Calculated properties

r2SCAN+rVV10 run on Mg3(PO4)2·8H2O (C2/c) finished: elastic stiffness constant C44 = 13.5 GPa, elastic stiffness constant C55 = 41.6 GPa, elastic stiffness constant C66 = 13.6 GPa, elastic stiffness constant C15 = -1.7 GPa, elastic stiffness constant C25 = 0.4 GPa, elastic stiffness constant C35 = -18.6 GPa
r2SCAN run on Co3NiAs4 (Pm) finished: elastic stiffness constant C46 = -0.6 GPa
r2SCAN run on K2ZnCr4O14·2H2O (P-1) finished: elastic stiffness constant C45 = -5.1 GPa, elastic stiffness constant C46 = -1.6 GPa, elastic stiffness constant C56 = 0.5 GPa
r2SCAN run on La2Co2Zn3 (C2/m) finished: elastic stiffness constant C11 = 89.1 GPa, elastic stiffness constant C12 = 32.8 GPa, elastic stiffness constant C13 = 59.1 GPa, elastic stiffness constant C22 = 122 GPa, elastic stiffness constant C23 = 42.6 GPa, elastic stiffness constant C33 = 126 GPa
r2SCAN run on ScTa4Mn5 (P4/mmm) finished: elastic stiffness constant C11 = 340 GPa, elastic stiffness constant C12 = 77.9 GPa, elastic stiffness constant C13 = 84.5 GPa, elastic stiffness constant C33 = 219 GPa, elastic stiffness constant C44 = 84.9 GPa, elastic stiffness constant C66 = 77.6 GPa
r2SCAN run on ilmenite-type cadmium titanate finished: elastic stiffness constant C15 = 13.3 GPa
r2SCAN run on SrHfZrIr2 (I-4m2) finished: elastic stiffness constant C11 = 152 GPa, elastic stiffness constant C12 = 118 GPa, elastic stiffness constant C13 = 90.7 GPa, elastic stiffness constant C33 = 168 GPa, elastic stiffness constant C44 = 31.9 GPa, elastic stiffness constant C66 = 47.5 GPa
r2SCAN run on filled skutterudite YOs4P12 finished: elastic stiffness constant C11 = 342 GPa, elastic stiffness constant C12 = 111 GPa, elastic stiffness constant C44 = 117 GPa
r2SCAN run on heideite (FeTi2S4) finished: elastic stiffness constant C46 = -9.5 GPa
r2SCAN run on SrRh5As2 (Immm) finished: elastic stiffness constant C11 = 212 GPa, elastic stiffness constant C12 = 109 GPa, elastic stiffness constant C13 = 112 GPa, elastic stiffness constant C22 = 300 GPa, elastic stiffness constant C23 = 118 GPa, elastic stiffness constant C33 = 213 GPa
r2SCAN run on Sc2Se (Cmcm) finished: elastic stiffness constant C11 = 137 GPa, elastic stiffness constant C12 = 58.1 GPa, elastic stiffness constant C13 = 22.6 GPa, elastic stiffness constant C22 = 137 GPa, elastic stiffness constant C23 = 38.6 GPa, elastic stiffness constant C33 = 146 GPa
r2SCAN run on Sc3B5O12 (Pmna) finished: elastic stiffness constant C44 = 83.0 GPa, elastic stiffness constant C55 = 145 GPa, elastic stiffness constant C66 = 92.3 GPa
r2SCAN+rVV10 run on C14H20N6O8S2Zn (P-1) finished: elastic stiffness constant C44 = 22.4 GPa, elastic stiffness constant C55 = 4.5 GPa, elastic stiffness constant C66 = 2.5 GPa, elastic stiffness constant C14 = -3.5 GPa, elastic stiffness constant C15 = 3.6 GPa, elastic stiffness constant C16 = 0.1 GPa
r2SCAN run on LaZn2P2 (P-3m1) finished: elastic stiffness constant C11 = 131 GPa, elastic stiffness constant C12 = 37.5 GPa, elastic stiffness constant C13 = 71.3 GPa, elastic stiffness constant C33 = 136 GPa, elastic stiffness constant C44 = 45.5 GPa, elastic stiffness constant C14 = 15.2 GPa
r2SCAN run on ScAg2Zn2 (Cm) finished: elastic stiffness constant C46 = -9.4 GPa
r2SCAN run on Ti3VGa2C2 (P3m1) finished: elastic stiffness constant C11 = 307 GPa, elastic stiffness constant C12 = 68.4 GPa, elastic stiffness constant C13 = 93.9 GPa, elastic stiffness constant C33 = 292 GPa, elastic stiffness constant C44 = 124 GPa, elastic stiffness constant C14 = -2.3 GPa
r2SCAN run on K4(H3PO4)(HSO4)2(SO4) (P1) finished: elastic stiffness constant C11 = 41.3 GPa, elastic stiffness constant C12 = 12.1 GPa, elastic stiffness constant C13 = 14.7 GPa, elastic stiffness constant C22 = 44.8 GPa, elastic stiffness constant C23 = 24.9 GPa, elastic stiffness constant C33 = 61.5 GPa
r2SCAN+rVV10 run on GaAl2SnSe6 (C2/c) finished: elastic stiffness constant C46 = -1.1 GPa
r2SCAN run on Ti5VC3 (Cmmm) finished: elastic stiffness constant C11 = 396 GPa, elastic stiffness constant C12 = 83.2 GPa, elastic stiffness constant C13 = 109 GPa, elastic stiffness constant C22 = 410 GPa, elastic stiffness constant C23 = 106 GPa, elastic stiffness constant C33 = 394 GPa
r2SCAN+U run on Y2MnFeO6 (P21/c) finished: elastic stiffness constant C11 = 289 GPa, elastic stiffness constant C12 = 134 GPa, elastic stiffness constant C13 = 122 GPa, elastic stiffness constant C22 = 273 GPa, elastic stiffness constant C23 = 121 GPa, elastic stiffness constant C33 = 296 GPa
r2SCAN run on BaY2Ag3 (P4/mmm) finished: elastic stiffness constant C11 = 69.5 GPa, elastic stiffness constant C12 = 43.8 GPa, elastic stiffness constant C13 = 36.9 GPa, elastic stiffness constant C33 = 87.0 GPa, elastic stiffness constant C44 = 18.5 GPa, elastic stiffness constant C66 = 30.5 GPa
r2SCAN run on La2MgN2 (I4/mmm) finished: elastic stiffness constant C11 = 167 GPa, elastic stiffness constant C12 = 64.4 GPa, elastic stiffness constant C13 = 60.8 GPa, elastic stiffness constant C33 = 127 GPa, elastic stiffness constant C44 = 66.9 GPa, elastic stiffness constant C66 = 60.9 GPa
r2SCAN run on VW2Mo (Immm) finished: elastic stiffness constant C11 = 494 GPa, elastic stiffness constant C12 = 176 GPa, elastic stiffness constant C13 = 169 GPa, elastic stiffness constant C22 = 446 GPa, elastic stiffness constant C23 = 225 GPa, elastic stiffness constant C33 = 429 GPa
r2SCAN run on MoPd5Au2 (I4/mmm) finished: elastic stiffness constant C11 = 254 GPa, elastic stiffness constant C12 = 154 GPa, elastic stiffness constant C13 = 156 GPa, elastic stiffness constant C33 = 233 GPa, elastic stiffness constant C44 = 72.1 GPa, elastic stiffness constant C66 = 91.1 GPa
r2SCAN+rVV10 run on Ge2TeSe (R3m) finished: elastic stiffness constant C11 = 77.4 GPa, elastic stiffness constant C12 = 31.0 GPa, elastic stiffness constant C13 = 17.8 GPa, elastic stiffness constant C33 = 28.9 GPa, elastic stiffness constant C44 = 11.5 GPa, elastic stiffness constant C14 = -3.4 GPa
r2SCAN run on SrY2S3 (P-3m1) finished: elastic stiffness constant C11 = 135 GPa, elastic stiffness constant C12 = 45.6 GPa, elastic stiffness constant C13 = 57.0 GPa, elastic stiffness constant C33 = 131 GPa, elastic stiffness constant C44 = 66.2 GPa, elastic stiffness constant C14 = 26.4 GPa
r2SCAN run on Ba2Sr3Al9 (R-3m) finished: elastic stiffness constant C11 = 90.7 GPa, elastic stiffness constant C12 = 19.5 GPa, elastic stiffness constant C13 = 20.1 GPa, elastic stiffness constant C33 = 81.8 GPa, elastic stiffness constant C44 = 29.4 GPa, elastic stiffness constant C14 = 7.9 GPa
r2SCAN run on DyRe2 (P63/mmc) finished: elastic stiffness constant C11 = 308 GPa, elastic stiffness constant C12 = 181 GPa, elastic stiffness constant C13 = 164 GPa, elastic stiffness constant C33 = 316 GPa, elastic stiffness constant C44 = 35.4 GPa
r2SCAN run on KHC3O2 (P21/c) finished: elastic stiffness constant C44 = 18.4 GPa, elastic stiffness constant C55 = 7.1 GPa, elastic stiffness constant C66 = 9.7 GPa, elastic stiffness constant C15 = 0.8 GPa, elastic stiffness constant C25 = -1.1 GPa, elastic stiffness constant C35 = 0.0 GPa
r2SCAN run on Cu2Sc2Ge4O13 (P21/m) finished: elastic stiffness constant C46 = 5.8 GPa
r2SCAN run on Rb2Cr3As3 (Amm2) finished: elastic stiffness constant C11 = 106 GPa, elastic stiffness constant C12 = 10.2 GPa, elastic stiffness constant C13 = 8.6 GPa, elastic stiffness constant C22 = 55.1 GPa, elastic stiffness constant C23 = 15.6 GPa, elastic stiffness constant C33 = 55.5 GPa
r2SCAN run on Ca3Rh7Ga2 (R-3m) finished: elastic stiffness constant C11 = 225 GPa, elastic stiffness constant C12 = 97.6 GPa, elastic stiffness constant C13 = 87.6 GPa, elastic stiffness constant C33 = 264 GPa, elastic stiffness constant C44 = 50.7 GPa, elastic stiffness constant C14 = 9.1 GPa